trigonal CdZn₂SeTe₂ in P3m1, trigonal
functional: PET-OMAD-S (machine-learned potential)
Hill shear modulus: 19.46 GPa
polycrystalline Young's modulus (Hill): 51.38 GPa
elastic stiffness constant C11: 74.52 GPa
elastic stiffness constant C12: 33.03 GPa
elastic stiffness constant C13: 30.97 GPa
elastic stiffness constant C33: 90.21 GPa